Simulation summary

formula	symmetry	theory	V/N [Å^3/atom]
ScMnRu2C	P4/mmm	r2SCAN meta-GGA	13.2